Simulation summary

Within PBEsol, In2Al2As2BiSb (Pmm2, no. 25) (2/2 SL) is found to have a mean distance from Bi to its 4 nearest neighbours of 2.767 Å.